Calculated properties

rhombohedral BaSrCl4 (space group No. 166)
functional: PBEsol
average ε_∞: 3.034
n_avg (long-wavelength limit, mean over directions): 1.742
birefringence (n_e − n_o): 0.001

monoclinic NaGeH3 (space group No. 11)
functional: r2SCAN
average ε_∞: 3.810
n_avg (long-wavelength limit, mean over directions): 1.952

BaAgI2Br (space group C2)
functional: r2SCAN
average ε_∞: 3.839
n_avg (long-wavelength limit, mean over directions): 1.959

BaMgAg2V2O8 (space group P-3)
functional: HLE16
average ε_∞: 3.483
n_avg (long-wavelength limit, mean over directions): 1.866
birefringence (n_e − n_o): -0.033

rhombohedral GaAl3BP5 (space group No. 160)
functional: PBEsol
remark: doubtful
average ε_∞: 9.450
n_avg (long-wavelength limit, mean over directions): 3.074

BaSr5Si2O10 (space group Fmm2)
functional: r2SCAN
average ε_∞: 3.303
n_avg (long-wavelength limit, mean over directions): 1.817

trigonal RbScGeBr6 (space group No. 149)
functional: r2SCAN+D3(BJ)
average ε_∞: 3.590
n_avg (long-wavelength limit, mean over directions): 1.895
birefringence (n_e − n_o): -0.267

WN2 (space group P-6m2)
functional: r2SCAN
average ε_∞: 13.24
n_avg (long-wavelength limit, mean over directions): 3.639